DFT results

Q: What does PBEsol on HSE06 geometries give for a regular Si-Si bond with added NH (charge 0; 1.2 Å into the Si from the interface; nearest its centre are N at 0.2 Å, H at 1.1 Å and Si at 1.6 Å) in a stack of Si(001) with an overlayer of SiO2 (model 3) (remark: atoms' shifts narrowly missed their lab check; one small model of the interface)?
A: The initial-state shift in the 2p binding energy of one silicon atom caused by the defect centered 3.1 Å away is 0.11 eV, the defect-induced ΔEB(Si 2p) (initial state, one atom 3.2 Å from the defect center, lower of 2 distinct values there) is -0.23 eV, the defect-induced ΔEB(Si 2p) (initial state, one atom 3.2 Å from the defect center, higher of 2 distinct values there) is -0.02 eV, the initial-state shift in the 1s binding energy of one oxygen atom caused by the defect centered 3.4 Å away is 0.15 eV, the initial-state shift in the 2p binding energy of one silicon atom caused by the defect centered 3.4 Å away is 0.03 eV and the initial-state shift in the 2p binding energy of one silicon atom caused by the defect centered 3.6 Å away is 0.01 eV.

Q: What does PBEsol on HSE06 geometries give for interstitial H (charge -1; 6.8 Å into the 4H-SiC from the interface; nearest its centre are H at 0.0 Å, Si at 1.8 Å and Si at 1.8 Å) in a stack of SiO2 (nitrided) on SiC (4H polytype, (11-20) plane) (remark: atoms' shifts narrowly missed their lab check; one small model of the interface)?
A: The defect-induced initial-state Si 2p binding-energy shift averaged over 4 atoms 1.8 Å from the defect center is -0.46 eV, the defect-induced initial-state C 1s binding-energy shift averaged over 6 atoms 2.2 Å from the defect center is -0.57 eV and the defect-induced initial-state Si 2p binding-energy shift averaged over 6 atoms 3.6 Å from the defect center is -0.40 eV.

Q: What does PBEsol on HSE06 geometries give for an N dangling bond (backed by two Si) with Se in place of the N (charge +1; spin moment 1 μB; 4.2 Å into the amorphous Si3N4 from the interface; nearest its centre are Se at 0.0 Å, Si at 2.2 Å and Si at 2.3 Å) in a stack of SiO2 on the Si3N4 substrate (remark: atoms' shifts narrowly missed their lab check; one small model of the interface)?
A: The initial-state shift in the 2p binding energy of one silicon atom caused by the defect centered 3.0 Å away is 0.59 eV, the defect-induced ΔEB(Si 2p) (initial state, one atom 3.1 Å from the defect center, lower of 2 distinct values there) is 0.55 eV, the defect-induced ΔEB(Si 2p) (initial state, one atom 3.1 Å from the defect center, higher of 2 distinct values there) is 0.61 eV, the defect-induced ΔEB(N 1s) (initial state, one atom 3.1 Å from the defect center, lower of 2 distinct values there) is 0.44 eV, the defect-induced ΔEB(N 1s) (initial state, one atom 3.1 Å from the defect center, higher of 2 distinct values there) is 0.60 eV and the initial-state shift in the 1s binding energy of one nitrogen atom caused by the defect centered 3.2 Å away is 0.30 eV.